DFT results

## InGaZnO₄ in a low-density amorphous state at 5.53 g/cm³, O atom (bonded to 3 In; 3.80 Å from the defect) at an O vacancy holding two H (charge +2; as one H on metal and a hydroxyl; the missing O was bonded to 1 In, 1 Ga and 1 Zn; nearest metals Zn at 1.9 Å, In at 2.1 Å, Ga at 2.7 Å, Zn at 3.4 Å and Zn at 3.4 Å)
HSE06 on r2SCAN geometries results
remark: such values missed their lab check; a learned potential made the glass
quadrupole coupling C_Q of ¹⁷O: 4.75 MHz